Crystal	Symmetry	System	Method	Remark	Result
bixbyite In2O3(001) capped with amorphous Al2O3	-	O atom (bonded to 2 Al at 1.77 to 1.90 Å and 1 In at 2.11 Å; 1.6 Å from the defect's centre; 0.7 Å into the amorphous Al2O3 from the interface) at an O vacancy (charge +2; 1.2 Å into the amorphous Al2O3 from the interface) in a stack	PBEsol ΔSCF on HSE06 geometries	atoms' shifts narrowly missed their lab check; one small model of the interface	O 1s core-level shift (CLS) referenced to the same atom in the defect-free cell 1.13 eV; O 1s initial-state shift referenced to the same atom without the defect 0.91 eV; final-state contribution to the O 1s core-level shift relative to the same atom without the defect 0.22 eV
wurtzite-structure AlN containing 25 at.% magnesium and 12.5 at.% tantalum relative to total cations	-	(0001) film under -1% biaxial strain, one quasirandom Al30Mg12Ta6N48 supercell, lowest of the unconstrained polarization-reversal paths found, 48 f.u. reversed	r2SCAN+rVV10	-	transition-state volume per cation 22.76 Å^3; c/a ratio at the saddle point 1.626; calculated E_gap (at the transition state) 2.08 eV
C2H5 adsorbate on CoSi2(111), Si-terminated	-	-	RPBE//rev-vdW-DF2	the same calculation in rev-vdW-DF2 missed its lab check	reaction energy of formation from gaseous CH4 and gaseous H2 1.38 eV
LaAg2Si2	I4/mmm, No. 139	r2SCAN-optimized geometry	PBEsol + Boltzmann transport with a constant mean free path	the same calculation in r2SCAN missed its lab check	Hall carrier density at 295 K from the absolute value of the average Hall coefficient 1.39 ×10²² cm⁻³; 295 K Hall mobility per nm of MFP 2.30 cm² V⁻¹ s⁻¹
ZnO (P63mc) with La on 6.25% of the Zn sites (2.6×10²¹ cm⁻³)	-	periodic array of neutral dopants, at the undoped r2SCAN lattice, no spin-orbit coupling	TASK on r2SCAN geometries	not checked against measurements	band velocity at E_F normalised to the undoped value after correction for band folding by the dopant array 0.99; spectral weight of the band crossing E_F after unfolding 85 %; contribution of lanthanum orbitals to the band on the Fermi surface (FS) 5.7 %; fraction of the band on the replaced host atom prior to doping, at the Fermi surface 2.7 %
Si (silicon)	-	complex of a C substitutional and a C interstitial defect (C_Si–C_i), charge 0, spin 1, about D2d symmetry, nucleus: Si with 4 Si at 2.35 Å, 5.49 Å from the atom with the most spin, mean of 8 alike	HSE06	the isotropic part lacks core polarization	²⁹Si isotropic hyperfine coupling constant -6.31 MHz; anisotropic ²⁹Si hyperfine constant b (A∥ = a + 2b) -0.60 MHz
amorphous In-Zn mixed oxide with a molar In-to-Zn ratio of 2:1	-	O atom (bonded to 3 In at 2.09 to 2.13 Å), quenched structure 1, no defects	r²SCAN	such values missed their lab check; a learned potential made the glass	¹⁷O quadrupolar coupling constant C_Q 3.68 MHz; EFG asymmetry parameter η 0.18
amorphous indium gallium oxide (In:Ga = 2:1 in atomic ratio) with interstitial oxygen	-	peroxide dumbbell when relaxed at charge 0, O–In 2.26/2.35 Å at one end, O–Ga 1.93 Å and O–In 2.21/2.40 Å at the other	HISS	a learned potential made the glass; not checked against measurements, and a related check on crystals missed; a single hole may be bound too weakly; one site in one model; includes a lasting rearrangement of the glass	(2−/−) double acceptor level below the conduction band 1.91 eV; (2−/−) double acceptor level above the valence band 1.60 eV
Mg4Rh7P6	Im-3m, No. 229	r2SCAN-optimized geometry	r2SCAN with spin–orbit coupling	-	ρ₀λ product (constant mean free path approximation) 30.8 ×10⁻¹⁶ Ω m²
the reaction CH3C* + O* → CH2C* + OH* on Co(0001)	-	-	RPBE//rev-vdW-DF2	not checked against measurements	reaction energy for separately adsorbed reactants and products 0.58 eV
amorphous InGaZnO4	-	O atom (neighbours Ga at 1.91 Å (which has 4 O), Ga at 1.96 Å (5 O), Ga at 1.97 Å (3 O), In at 2.47 Å (6 O); 3.25 Å from the defect) at an O vacancy (charge 0; the missing O was bonded to 1 Ga and 3 Zn; nearest metals Ga at 1.5 Å, Zn at 1.5 Å, Zn at 2.6 Å, Zn at 2.7 Å and Ga at 3.6 Å)	r²SCAN	such values missed their lab check; a learned potential made the glass	¹⁷O quadrupolar coupling constant C_Q -2.64 MHz; EFG asymmetry parameter η 0.88
product complex of the gas-phase protolysis Rh(Me-amd)(CO)2 + HI → RhI(CO)2 + HMe-amd	-	singlet; HMe-amd: N,N'-dimethylacetamidine, Me-amd: N,N'-dimethylacetamidinate	PW6B95-D3(BJ)//ωB97X-D3(BJ)	not checked against measurements	enthalpy relative to the separated reactants at 298 K -165.1 kJ/mol